Simulation summary

## gaseous Ag(Me-amd), name: (N,N'-dimethylacetamidinato)silver
ωB97X-D3(BJ) results
minimum Ag–N distance between central atom and ligand: 2.254 Å
maximum Ag–N distance (central atom to ligand): 2.259 Å
θ_N-Ag-N: 60 degrees

## indium zinc oxide (amorphous, 1 In per 1 Zn), O atom (bonded to 2 In and 2 Zn; 3.35 Å from the defect) at interstitial H (charge -1; as a hydroxyl; nearest metals Zn at 2.5 Å, Zn at 2.5 Å, Zn at 2.6 Å, In at 2.6 Å and In at 2.6 Å)
LAK on r2SCAN geometries results
remark: such values missed their lab check; a learned potential made the glass; metals trap two of the electrons, and in HSE06 such forms are almost never as stable as charge +1
¹⁷O C_Q: 1.55 MHz